Calculated properties

ScSeCl (space group Pmmn)
functional: r2SCAN+D3(BJ)
CBM effective mass: 1.99 m₀

zinc cyanamide (space group P63/mmc)
functional: DFT-r2SCAN
remark: doubtful
CBM effective mass: 0.49 m₀